## TaNbMoP3 (space group R3, #146)
PET-OMAD-S (machine-learned potential) results
lowest zone-centre optic mode frequency (negative when imaginary): 162.7 cm^-1

## ordered Ba0.5Sr0.5F (space group R-3m, #166), ε_biax = +1.5% in the (0001) plane
HSE12s results
lowest zone-centre optic mode frequency (negative when imaginary): 74.10 cm^-1

## Sr2Ga2Al2TeS7 (space group Cm, #8), uniaxially strained by +2.4% along [100]
DFT (r2SCAN) results
lowest zone-centre optic mode frequency (negative when imaginary): 46.62 cm^-1
average ε∞: 4.685
direction-averaged n(0): 2.164

## A15 Mo3Ir, uniaxially strained by -1% along [111]
HSE12 results
lowest zone-centre optic mode frequency (negative when imaginary): 70.45 cm^-1